Simulation summary

According to r2SCAN molecular dynamics, a recoiling N atom in Si2N2O (sinoite structure, axes c < b < a, bonded to 3 Si, 200-atom cell at 0 K, kicked about 3° off the line of one of its bonds, away from that neighbour, 60° from pointing at a bonded neighbour, 14° from the c axis, on a line that passes 1.1 Å from the N atom 2.5 Å ahead, one trajectory after a recoil of 15.7 eV) has a displacement of the primary knock-on atom from its lattice site at 26.46 fs of 2.05 Å, a displacement of the primary knock-on atom from its lattice site at 41.08 fs of 2.35 Å, a displacement of the primary knock-on atom from its lattice site at 60.53 fs of 2.58 Å, a displacement of the primary knock-on atom from its lattice site at 88.12 fs of 2.76 Å, a displacement of the primary knock-on atom from its lattice site at 130.22 fs of 2.53 Å and a displacement of the primary knock-on atom from its lattice site at 196.89 fs of 2.64 Å.
According to DD-r2SCAN, Sc on Ge's site in rutile GeO2 in P42/mnm (net spin 1 μB at charge 0 and 0 μB at charge -1) (remark: such values missed their lab check) has an accepting-mode phonon energy ħΩ for charge state 0, along the 0/-1 configuration coordinate of 40 meV, a relaxation energy in charge state -1, from the equilibrium geometry of charge state 0 of 1.47 eV, a Huang–Rhys factor for lattice relaxation after the charge-state change 0 → -1, evaluated in charge state -1 of 29, an accepting-mode phonon energy ħΩ for charge state -1, along the 0/-1 configuration coordinate of 45 meV and a full width at half maximum of the emission band at 0 K for electron capture at charge 0 of 0.66 eV.
At the r2SCAN meta-GGA level, a Ga atom (bonded to 4 O; to 6 O without the defect; 3.17 Å from the defect) at interstitial H (charge -1; as H on metal; nearest metals Zn at 1.7 Å, Zn at 1.9 Å, In at 2.3 Å, Ga at 2.4 Å and Zn at 3.1 Å) in amorphous In-Ga-Zn-O (In:Ga:Zn = 5:1:3) (remark: not checked against measurements; a learned potential made the glass; usually not the lowest form at this charge; without the cell's charged background, about 0.2 eV higher per unit of positive charge; with the core hole its sign may differ) shows an initial-state contribution to the Ga 1s binding energy shift from the average over Ga atoms in the defect-free film of 0.31 eV and an initial-state Ga 1s core-level binding energy shift relative to the same atom in the defect-free structure of 0.51 eV.
According to PBEsol on HSE06 geometries, an O vacancy complexed with a W-for-Hf substitution in monoclinic HfO2 in P21/c (charge -2, spin 1, on the O site with 3 Hf at a mean 2.08 Å, about C1 symmetry, nucleus: Hf with 6 O at 2.07 to 2.40 Å and 1 W at 2.77 Å, 2.77 Å from the atom with the most spin) (remark: hardly checked against measurements for such a metal; the ground state is unsure; the isotropic part lacks core polarization) has a Hf-177 isotropic HFCC of -4.31 MHz and an axial part (A∥ − A_iso)/2 of the ¹⁷⁷Hf hyperfine tensor of 2.50 MHz.
At the ωB97M-V//ωB97X-D3(BJ) level, cleavage of free Cr(CO)4(OH2)⁺ into Cr(CO)3(OH2) and CO with the charge remaining on Cr(CO)3(OH2) (remark: not checked against measurements; far from the other functionals; the double hybrid and the other functionals disagree; a ground state's spin is unsure) shows a dissociation energy at 0 K of 0.50 eV.
According to optB86b-vdW, a bilayer of α-In2Se3-type In2S3 (fourfold side up) on α-In2Se3-type In2S3 (fourfold side down) midway between AbBcA BaCcB and AbBcA CbAaC stacking (under a vertical pressure of 1 GPa, sites lettered from the bottom, anions in capitals) (remark: not checked against measurements; a layer's own planes slip at some shifts, so it may keep its form only by symmetry) has an energy (enthalpy) relative to AbBcA BaCcB stacking of 33.87 meV per unit cell and a vertical separation between the closest atomic planes of neighboring layers of 2.874 Å.
At the HSE06 hybrid DFT level, H at an interstitial site complexed with an Y-for-Zr substitution in ordered Hf0.5Zr0.5O2 in Pc (net spin 1 μB at charge +1 and 0 μB at charge 0, in a metastable form at charge 0) (remark: the same atoms are lower as another defect; such energies were too low in their lab check) shows a vertical photoluminescence energy for electron capture at charge +1 of 3.73 eV.
At the PBE0-D3(BJ)/SMD//B3LYP-D4 level, aqueous Ga-P scission with H3PO4 as the etching species (Ga(OH)2(H2O)-PH2 cluster for GaP) (2 further explicit waters, etchant at 1 mol/L, a path on which the metal first binds the new group) (remark: this method missed its lab check; in ωB97M-V/SMD it lies below a neighboring minimum, so is no barrier from that side; includes the metal's uptake of water; the metal may hold too few waters) shows a free energy of the third transition state (Ga-P bond breaking) with respect to the isolated reactants at 25 °C of -22.1 kJ mol⁻¹.
According to r2SCAN meta-GGA, lattice diffusion of Ge in Ir (remark: this method missed its lab check) has a relative energy of substitutional Ge, referenced to the most stable Ge state there of 0.00 eV and an energy of the Ge–vacancy complex on Ir sites above the most stable Ge configuration there of 1.32 eV.
At the HSE06 on r2SCAN geometries level, an O atom (neighbours Ga at 1.90 Å (which has 3 O), Zn at 1.99 Å (4 O), Ga at 2.14 Å (5 O), Zn at 2.15 Å (4 O); 5.56 Å from the defect) at an O vacancy holding one H (charge 0; as H on metal; the missing O was bonded to 2 Ga and 1 Zn; nearest metals Ga at 1.8 Å, Ga at 1.8 Å, Zn at 2.2 Å, Ga at 3.0 Å and Zn at 3.1 Å) in amorphous Ga-Zn oxide (Ga:Zn = 2:1) (remark: a learned potential made the glass; this form is never the stable one in HSE06) shows a s-projected atomic spin population (PAW sphere) of 0.006 electrons and an atomic p spin population (PAW sphere) of 0.048 electrons.
According to DD-PBE0 on HSE06 geometries, an O vacancy complexed with an Y-for-Hf substitution in HfO4Si in I41/amd (charge 0, spin 1/2, about Cs symmetry, nucleus: Hf with 7 O at 2.06 to 2.24 Å, 3.14 Å from the atom with the most spin) (remark: this charge is never the stable one; the isotropic part lacks core polarization) has a Hf-177 isotropic HFCC of -5.27 MHz and an axial part (A∥ − A_iso)/2 of the ¹⁷⁷Hf hyperfine tensor of 1.94 MHz.
According to r2SCAN with HSE06 band edges, Mo at an interstitial site in ordered AlSb0.125As0.875 in F-43m (an ordered alloy) (remark: a lower state may be missing; a further charge may be stable) has a minimum stable charge state of 0.00 e.